At the r2SCAN+rVV10 level, a surface Mo atom (bonded to 10 Mo, and to Si of the adsorbate; level with the adsorbate-free surface's top heavy atom; one of 2 alike) beside reacted SiH3Cl (split into SiH2 (on Mo), H (on Mo) and Cl (on Mo)) on clean Mo(110) surface (surface coverage 0.89 nm⁻²) (remark: other products may be lower) shows a shortest bond length Mo-Mo of 2.64 Å, a longest bond length Mo-Mo of 3.21 Å and a bond length Mo-Si (to the adsorbate) of 2.46 Å.